Calculated properties

(0001)-oriented wurtzite Zn$_{0.67}$Mg$_{0.33}$O between short-circuited iridium-terminated IrAl(001) electrodes, 8 cation planes thick, ordered alloy with zigzag chains of the rarer cation, CsCl-type IrAl strained to fit the film, abrupt single-domain model; r²SCAN+rVV10 (remark: not checked against measurements); average out-of-plane polar displacement of cations relative to anions in the bulk: 0.61 Å
TaN/o-Hf$_{0.5}$Zr$_{0.5}$O$_2$/TaN stack in short circuit ((001)-oriented Pca2_1 film, Ta-terminated (111) electrodes), 8 cation planes thick, ordered alloy, rock-salt TaN strained to fit the film, abrupt single-domain model, polarization counted from cubic fluorite, with 1 O added for each outermost cation at its top interface, polarized toward the top interface; r²SCAN+rVV10 (remark: not checked against measurements); average out-of-plane polar displacement of cations relative to anions in the bulk: 0.29 Å